Computed values

rev-vdW-DF2 predicts that RhAl(110) slab with Al/Rh termination and a NO adsorbate layer (slab area 1.01 × 10⁻¹⁴ cm² per cell) (remark: at best metastable in rev-vdW-DF2; lies above a mixture of thinner and denser layers in rev-vdW-DF2) has a work function (12.9 per nm²) of 6.38 eV and a mean Bader charge per adsorbate (12.9 per nm²) of -0.58 e.
HSE06 hybrid DFT gives the H-H pair (H_i–H_i) in periclase (magnesium oxide) (charge -1, spin 1/2, about D2h symmetry, nucleus: Mg with 1 H at 2.04 Å and 6 O at 2.04 to 2.19 Å, 2.04 Å from the atom with the most spin, mean of 4 alike) (remark: this charge is never the stable one) a quadrupole coupling eQVzz/h of ²⁵Mg of -4.35 MHz, a field-gradient asymmetry η of 0.51, a net spin on the atom (in its Voronoi cell) of 0.011 electrons, a net s spin on the atom (in its PAW sphere) of 0.001 electrons, a net p spin on the atom (in its PAW sphere) of 0.003 electrons and a net d spin on the atom (in its PAW sphere) of 0.003 electrons.
GGA-PBEsol gives TiO2 with a rutile-type crystal structure ((110) film at -2% biaxial strain, space group Imma, the ideal rutile cell's axes a ≤ b) (remark: the same calculation in r2SCAN+rVV10 missed its lab check; r2SCAN+rVV10 missed a lab check of how strain shifts anatase's soft mode; undoped rutile TiO2 comes out much too soft) a soft-mode frequency along a of 110 cm-1, a soft-mode frequency along b of 110 cm-1, a soft-mode frequency along c of 101 cm-1, a soft-mode share of the ionic permittivity along a of 0.24, a soft-mode share of the ionic permittivity along b of 0.24 and a soft-mode share of the ionic permittivity along c of 0.44.
r²SCAN+rVV10 gives a full inhibitor layer of butanethiol (bound by BuSH + NH2* → C4H9S* + NH3) on aminated (001) surface of monoclinic HfO2 with bridging NH2 and OH densities of 3.8 and 3.8 nm⁻², respectively (1.06 nm² supercell, coverage of 3.8 molecules/nm²) (remark: the slab has a lower form) a diameter of the widest opening once the most weakly held molecule is removed of 3.0 Å, a fraction of the surface covered by the molecules' van der Waals spheres of 0.94, a diameter of the widest opening of 0.5 Å and a mean height of the molecules' top atoms above the surface of 5.0 Å.
binary-encounter-Bethe (BEB) theory on Hartree-Fock orbitals with an ωB97M-V threshold gives gaseous As(CF3)2 (name: bis(trifluoromethyl)arsenic) (remark: not checked against measurements) an electron-impact ionization rate coefficient (Maxwellian electrons, kT = 2 eV) of 1e-16 m³/s, an electron-impact ionization rate coefficient (Maxwellian electrons, kT = 3 eV) of 9.3e-16 m³/s, an electron-impact ionization rate coefficient (Maxwellian electrons, kT = 5 eV) of 7.2e-15 m³/s and an electron-impact ionization rate coefficient (Maxwellian electrons, kT = 10 eV) of 4.8e-14 m³/s.
HSE06 on r²SCAN geometries predicts that an O atom (bonded to 2 In and 1 Ga; 2.71 Å from the defect) at an O vacancy (charge 0; the missing O was bonded to 2 In and 2 Zn; nearest metals Zn at 1.6 Å, In at 1.7 Å, In at 2.4 Å, Zn at 2.4 Å and Zn at 3.7 Å) in a-InGaZnO (In:Ga:Zn = 2:1:3) (remark: such values missed their lab check; a learned potential made the glass) has a quadrupole coupling C_Q of ¹⁷O of 3.92 MHz.
r²SCAN-D4//PBE0-D3(BJ) predicts that the gas-phase reaction Ti(NMe2)4(PH3) → Ti(NMe2)4 + PH3 (remark: not checked against measurements; a ligand is only loosely held) has a bond dissociation enthalpy at 298 K of 9.4 kJ/mol.
HSE06+rVV10 on r²SCAN+rVV10 geometries gives one In atom on free-standing monolayer 1H-WSe2 with one W vacancy (remark: not checked against measurements; leaving the opening costs more) a barrier to pass through the sheet from its deepest site of 2.18 eV.
HISS predicts that oxygen vacancy near the a-Al2O3/a-InGaZnO4 interface (site in the amorphous Al2O3 film, 5.1 Å off interface 1, CN = 4 (Al), electron chemical potential at the a-InGaZnO4 VBM, with respect to O2 molecules) (remark: one site in one model; not checked against measurements) has a formation energy (charge +1) of 2.93 eV and a formation energy (charge 0) of 6.98 eV.
HSE06 hybrid DFT gives Co at an interstitial site (Co_i) in 4H-silicon carbide (4H polytype, charge 0, spin 1/2, about Cs symmetry, nucleus: C with 4 Si at 1.84 to 1.97 Å and 1 Co at 2.03 Å, 2.03 Å from the atom with the most spin) (remark: this charge is never the stable one) a principal ¹³C hyperfine value (smallest in size) of 0.25 MHz, a principal ¹³C hyperfine value (middle in size) of 5.89 MHz, a principal ¹³C hyperfine value (largest in size) of 7.90 MHz and a core-polarization part of the isotropic ¹³C hyperfine coupling of -1.90 MHz.
r²SCAN+rVV10 predicts that the etch step (*O)2Si(OH)2 + HF(g) + HF(g) → (*O)SiF(OH)2 + *OH + HF(g) (HF breaking the Si-O back bond, with a second HF as the proton's relay) on α-quartz SiO2(0001) with a geminal silanol density of 9.7 × 10^14 OH/cm² (periodic surface cell, 1.44 nm² in area) (remark: this method missed its lab check on barriers; a higher saddle may lie on the way; a lower path may exist; the saddle covers only a later part of the step) has an activation barrier (from the adsorbed state) of 1.70 eV and a transition-state energy (relative to the separated reactants) of 0.54 eV.
rev-vdW-DF2 predicts that Al(CH2CHCH2)I2 adsorbed on the Al/Co-terminated CoAl(110) surface (remark: an adsorbate has partly split; close to its periodic image, so may depend on the cell's size; some starts fell apart, so it may be short-lived) has a zero-point energy change on adsorption of -0.04 eV, a net Bader charge on the adsorbate of -0.47 e, a work function change on adsorption (one adsorbate per 0.91 nm²) of -1.04 eV and a highest harmonic wavenumber of the adsorbate of 3019 cm-1.